DFT results

r2SCAN meta-GGA run on elemental silicon [Fd-3m], cleavage along the (211) plane, cleaved through an atomic plane, its atoms divided between the two surfaces (remark: this cut was chosen for its relaxed work, and a flat one may break fewer bonds; on a k-mesh that may miss the band edges) finished: theoretical bandgap after rigid cleavage with the two halves far apart = 0.00 eV